Computed values

When the initial uptake of bis(cyclopentadienyl)dimethylhafnium after the inhibitor acetic acid (100 Pa; a full layer wherever it stays) on clean W(110) vs. amorphous SiO2 with 4.1 OH/nm² (precursor partial pressure 10 Pa) is calculated with transition-state theory on rev-vdW-DF2//r²SCAN+rVV10 (no better than guessing on published processes) (remark: this method missed its lab check on sticking probabilities; first steps on ideal surfaces, not a film's selectivity; one patch of a glass that a learned potential made; the limits are for a further step that takes 1 s or no time; the slab has a lower form; this approach missed its lab check on selectivity; uptake on SiO2 may be too low; uptake on W(110) may be too low), the lower limit of log10 of the uptake rate on W(110) over that on SiO2 (150 °C) is -77.2 and the upper limit of log10 of the uptake rate on W(110) over that on SiO2 (150 °C) is -71.5.